## C substituting for one Zr atom at a depth of 4.6 Å in Si-terminated ZrSi2(021), axes c < a < b, C relaxes off the site
rev-vdW-DF2 results
remark: this method missed its lab check on pure metals
substitutional incorporation energy (C supplied by gaseous CH4 minus 2 H2, displaced Zr going to crystalline Zr): 6.39 eV

## substitutional O on the Ti site 4.5 Å below the Si-terminated C49-TiSi2(021) surface, axes a < c < b, O relaxes off the site
BEEF-vdW on rescaled rev-vdW-DF2 geometries results
remark: the same calculation in rev-vdW-DF2 missed its lab check on pure metals; the real surface would probably be partly covered by its own adatoms
incorporation energy of O in place of Ti (vs. gaseous H2O less H2 for O, crystalline Ti for the removed atom): 3.62 eV

## Mo(100) with one Mo atom 3.0 Å below the surface replaced by Ge
RPBE on rescaled rev-vdW-DF2 geometries results
remark: the same calculation in rev-vdW-DF2 missed its lab check on pure metals
ΔE_sub (Ge from Ge(s), Mo to Mo(s)): -0.01 eV
seg. energy (ref. like site at depth 4.6 Å, negative favors this site): -0.47 eV

## δ-Ni2Si(100) slab in which one Si atom 3.5 Å below the Ni-terminated surface is replaced by W, crystal axes b, a, c in order of increasing length
RPBE on rescaled rev-vdW-DF2 geometries results
remark: the same calculation in rev-vdW-DF2 missed its lab check on pure metals; the clean slab may be magnetic; metastable, as a structure with a displaced host atom lies lower
ΔE_sub (W from W(s), Si to Si(s)): 2.67 eV

## single Sb_Si defect 0.4 Å beneath the Si-terminated TaSi2(10-12) surface
rev-vdW-DF2 results
remark: this method missed its lab check on pure metals
Sb-on-Si defect formation energy E_f (chemical potentials: gas-phase SbH3 − 3/2 H2 for Sb, elemental solid for Si): -2.14 eV
seg. energy (ref. like site at depth 4.2 Å, negative favors this site): -2.34 eV

## one fluorine atom replacing a host atom 2.0 Å beneath the (111) face of ferromagnetic nickel
BEEF-vdW on rescaled rev-vdW-DF2 geometries results
remark: the same calculation in rev-vdW-DF2 missed its lab check on pure metals
ΔE_sub for μ(F) = E(HF gas) − ½ E(H2 gas) and μ(Ni) = E(FM solid Ni): 2.80 eV
seg. energy (ref. like site at depth 4.0 Å, negative favors this site): -0.13 eV

## single Pt_Ir defect on a site 0.7 Å under the stepped (211) surface of Ir
RPBE on rescaled rev-vdW-DF2 geometries results
remark: the same calculation in rev-vdW-DF2 missed its lab check on pure metals
ΔE_sub (Pt from Pt(s), Ir to Ir(s)): -0.19 eV
seg. energy (ref. like site at depth 4.6 Å, negative favors this site): -0.46 eV

## N_Mo in MoSi2(112) (tetragonal, Si-terminated, site depth 5.0 Å), N moves off-site on relaxation
BEEF-vdW on rescaled rev-vdW-DF2 geometries results
remark: the same calculation in rev-vdW-DF2 missed its lab check on pure metals
N-on-Mo defect formation energy E_f (chemical potentials: gas-phase NH3 − 3/2 H2 for N, elemental solid for Mo): 5.22 eV

## phosphorus incorporated at one lattice site of the silicon plane that terminates the (112) surface of tetragonal WSi2
rev-vdW-DF2 results
remark: this method missed its lab check on pure metals
P-on-Si defect formation energy E_f (chemical potentials: gas-phase PH3 − 3/2 H2 for P, elemental solid for Si): -0.67 eV
seg. energy (ref. like site at depth 4.4 Å, negative favors this site): -0.38 eV

## O substituting for one Ru atom at a depth of 2.1 Å in Al/Ru-terminated RuAl(110), O moves off-site on relaxation
BEEF-vdW on rescaled rev-vdW-DF2 geometries results
remark: the same calculation in rev-vdW-DF2 missed its lab check on pure metals
incorporation energy of O in place of Ru (vs. gaseous H2O less H2 for O, crystalline Ru for the removed atom): 1.88 eV
seg. energy (ref. like site at depth 4.2 Å, negative favors this site): -0.78 eV

## I substituting for one Pt atom at a depth of 4.0 Å in Si-terminated PtSi(011), crystal axes b, a, c in order of increasing length
rev-vdW-DF2 results
remark: this method missed its lab check on pure metals; a whole plane shifted sideways, so it may depend on the slab's size; metastable, as a structure with a displaced host atom lies over 1 eV lower
substitution energy ΔE_sub (I source: HI gas minus 0.5 H2, Pt sink: solid Pt): 5.62 eV

## single Ga-for-Cu substitution 3.5 Å under the terminating Al plane of θ-CuAl2(001)
BEEF-vdW on rescaled rev-vdW-DF2 geometries results
remark: the same calculation in rev-vdW-DF2 missed its lab check on pure metals
Ga-on-Cu defect formation energy E_f (chemical potentials: gas-phase GaH3 − 3/2 H2 for Ga, elemental solid for Cu): -0.52 eV

## single N_Si defect 4.6 Å beneath the Si-terminated NiSi2(111) surface, N moves off-site on relaxation
rev-vdW-DF2 results
remark: this method missed its lab check on pure metals
N-on-Si defect formation energy E_f (chemical potentials: gas-phase NH3 − 3/2 H2 for N, elemental solid for Si): 2.84 eV

## F in place of one Ru atom in the top plane of the Ru(10-10) surface, F relaxes off the site
rev-vdW-DF2 results
remark: this method missed its lab check on pure metals
substitution energy ΔE_sub (F source: HF gas minus 0.5 H2, Ru sink: solid Ru): 0.35 eV
seg. energy (ref. like site at depth 4.6 Å, negative favors this site): -4.06 eV

## Zn-substituted Rh(111) (one host atom replaced in the top layer)
BEEF-vdW on rescaled rev-vdW-DF2 geometries results
remark: the same calculation in rev-vdW-DF2 missed its lab check on pure metals
ΔE_sub (Zn from Zn(s), Rh to Rh(s)): -1.01 eV
seg. energy (ref. like site at depth 4.3 Å, negative favors this site): -0.68 eV

## Ta in place of one Cu atom 2.1 Å below the Cu(111) surface
BEEF-vdW on rescaled rev-vdW-DF2 geometries results
remark: the same calculation in rev-vdW-DF2 missed its lab check on pure metals
ΔE_sub (Ta from Ta(s), Cu to Cu(s)): 1.33 eV
seg. energy (ref. like site at depth 4.1 Å, negative favors this site): 0.07 eV

## Pt in place of one Si atom 1.6 Å below the Ni/Si-terminated NiSi(010) surface, axes b < a < c
RPBE on rescaled rev-vdW-DF2 geometries results
remark: the same calculation in rev-vdW-DF2 missed its lab check on pure metals; a host atom moved far off its site
ΔE_sub (Pt from Pt(s), Si to Si(s)): 0.36 eV
seg. energy (ref. like site at depth 5.0 Å, negative favors this site): -1.02 eV

## Sb substituting for one Ir atom at a depth of 0.8 Å in Si-terminated IrSi(011), off-site relaxation of Sb, indices for a cell with b < a < c
r²SCAN+rVV10 on rescaled rev-vdW-DF2 geometries results
remark: the same calculation in rev-vdW-DF2 missed its lab check on pure metals; metastable, as the impurity lies lower away from the site
Sb-on-Ir defect formation energy E_f (chemical potentials: gas-phase SbH3 − 3/2 H2 for Sb, elemental solid for Ir): -0.73 eV

## Ru/Si-terminated CsCl-type RuSi(110) with one Ru atom replaced by I at a depth of 4.2 Å
r²SCAN+rVV10 on rescaled rev-vdW-DF2 geometries results
remark: the same calculation in rev-vdW-DF2 missed its lab check on pure metals
substitution energy ΔE_sub (I source: HI gas minus 0.5 H2, Ru sink: solid Ru): 8.57 eV

## Pd(111) with one Pd atom 4.5 Å below the surface replaced by In
r²SCAN+rVV10 on rescaled rev-vdW-DF2 geometries results
remark: the same calculation in rev-vdW-DF2 missed its lab check on pure metals
In-on-Pd defect formation energy E_f (chemical potentials: gas-phase InH3 − 3/2 H2 for In, elemental solid for Pd): -4.22 eV

## single P-for-Rh substitution 0.8 Å deep in Si-terminated RhSi(011) (MnP prototype), off-site relaxation of P, indices for a cell with b < a < c
RPBE on rescaled rev-vdW-DF2 geometries results
remark: the same calculation in rev-vdW-DF2 missed its lab check on pure metals; metastable, as the impurity lies lower away from the site
P-on-Rh defect formation energy E_f (chemical potentials: gas-phase PH3 − 3/2 H2 for P, elemental solid for Rh): 1.94 eV

## single Ge_Al defect 4.0 Å beneath the Al-terminated Al3Ti(110) surface
rev-vdW-DF2 results
remark: this method missed its lab check on pure metals
ΔE_sub (Ge from Ge(s), Al to Al(s)): -0.22 eV

## substitutional I at the Al site 4.4 Å below the Al/Ir-terminated IrAl(110) surface
r²SCAN+rVV10 on rescaled rev-vdW-DF2 geometries results
remark: the same calculation in rev-vdW-DF2 missed its lab check on pure metals
substitution energy ΔE_sub (I source: HI gas minus 0.5 H2, Al sink: solid Al): 8.24 eV

## B_Si in Ti5Si3(0001) (top surface layer, Si/Ti-terminated)
BEEF-vdW on rescaled rev-vdW-DF2 geometries results
remark: the same calculation in rev-vdW-DF2 missed its lab check on pure metals
B-on-Si defect formation energy E_f (chemical potentials: gas-phase BH3 − 3/2 H2 for B, elemental solid for Si): 0.32 eV
seg. energy (ref. like site at depth 5.1 Å, negative favors this site): 0.00 eV